Simulation summary

DFT (r2SCAN) run on RbKRuO₄ (P2₁/m) finished: quadrupole coupling size (K) = 2.42 MHz, highest NQR line (K) = 1.21 MHz, field gradient Vzz (Ru) = -1.40 ×10²¹ V/m², field gradient's asymmetry (Ru) = 0.57, quadrupole coupling size (Ru) = 15.5 MHz, highest NQR line (Ru) = 4.41 MHz
r2SCAN+rVV10 run on Rb₂LiYCl₆ (P2₁/c) finished: quadrupole coupling size (Li) = 0.0065 MHz, highest NQR line (Li) = 0.0033 MHz, field gradient Vzz (Y) = 0.23 ×10²¹ V/m², field gradient's asymmetry (Y) = 0.78
r2SCAN+rVV10 run on SrNbP (P4/nmm) finished: quadrupole coupling size (Nb) = 24.3 MHz, highest NQR line (Nb) = 4.06 MHz, field gradient Vzz (P) = -1.14 ×10²¹ V/m², field gradient's asymmetry (P) = 0.00
r2SCAN+rVV10 run on CsTcHCl6 (Cm) finished: quadrupole coupling size (Tc) = 30.8 MHz, highest NQR line (Tc) = 5.14 MHz, field gradient Vzz (H) = 0.93 ×10²¹ V/m², field gradient's asymmetry (H) = 0.14, quadrupole coupling size (H) = 0.065 MHz, highest NQR line (H) = 0.051 MHz
DFT (r2SCAN) run on Mg3Ni2PdIn3 (P-62m) finished: quadrupole coupling size (Ni) = 5.77 MHz, highest NQR line (Ni) = 2.89 MHz, field gradient Vzz (Pd) = 3.61 ×10²¹ V/m², field gradient's asymmetry (Pd) = 0.00, quadrupole coupling size (Pd) = 57.6 MHz, highest NQR line (Pd) = 17.3 MHz
r2SCAN+rVV10 run on K₂Zn₂BiAs (P6̄m2) finished: quadrupole coupling size (Bi) = 113 MHz, highest NQR line (Bi) = 18.9 MHz, field gradient Vzz (As) = -14.0 ×10²¹ V/m², field gradient's asymmetry (As) = 0.00, quadrupole coupling size (As) = 105 MHz, highest NQR line (As) = 52.5 MHz
DFT (r2SCAN) run on Ba₂Au₄GaSi₃ (P4̄m2) finished: quadrupole coupling size (Ga) = 20.2 MHz, highest NQR line (Ga) = 10.1 MHz
DFT (r2SCAN) run on Sc₂ZnSi₂ (P4/mbm) finished: quadrupole coupling size (Zn) = 2.65 MHz, highest NQR line (Zn) = 0.796 MHz, field gradient Vzz (Si) = -3.40 ×10²¹ V/m², field gradient's asymmetry (Si) = 0.16
r2SCAN+rVV10 run on LaSbTe (Pnma) finished: quadrupole coupling size (Sb) = 540 MHz, highest NQR line (Sb) = 160 MHz, field gradient Vzz (Te) = 3.80 ×10²¹ V/m², field gradient's asymmetry (Te) = 0.86
r2SCAN+U run on CuNiF5 (P-1) finished: quadrupole coupling size (Ni) = 19.7 MHz, highest NQR line (Ni) = 10.8 MHz
DFT (r2SCAN) run on ZrTiNb (C2/m) finished: quadrupole coupling size (Ti) = 12.8 MHz, highest NQR line (Ti) = 2.74 MHz, field gradient Vzz (Nb) = 7.01 ×10²¹ V/m², field gradient's asymmetry (Nb) = 0.16, quadrupole coupling size (Nb) = 54.2 MHz, highest NQR line (Nb) = 9.02 MHz
r2SCAN+rVV10 run on CsNa₂PSe₄ (I4̄2m) finished: quadrupole coupling size (Na) = 2.73 MHz, highest NQR line (Na) = 1.36 MHz, field gradient Vzz (P) = 0.152 ×10²¹ V/m², field gradient's asymmetry (P) = 0.00, field gradient Vzz (Se) = 48.4 ×10²¹ V/m², field gradient's asymmetry (Se) = 0.06
DFT (r2SCAN) run on LaNiIrAs2 (P4/nmm) finished: quadrupole coupling size (Ni) = 3.91 MHz, highest NQR line (Ni) = 1.95 MHz
DFT (r2SCAN) run on BaMg₅Al₂ (Immm) finished: quadrupole coupling size (Al) = 0.287 MHz, highest NQR line (Al) = 0.082 MHz
r2SCAN+U+rVV10 run on MnTa2F12 (P-1) finished: quadrupole coupling size (Ta) = 437 MHz, highest NQR line (Ta) = 92.7 MHz
r2SCAN+U run on Rb₂LiPuBr₆ (P2₁/c) finished: quadrupole coupling size (Li) = 0.018 MHz, highest NQR line (Li) = 0.009 MHz